{"formula": "Ru in the symmetric tilt Σ3(112)/[1-10] GB of fcc Cu", "case": "Γ = 1/0.63 atoms/nm²", "xc": "DFT (r2SCAN)", "remark": "not checked against measurements", "E_seg^FS (substitutional site in bulk Cu → most stable site on either fracture surface, negative = bound) [eV]": 0.02}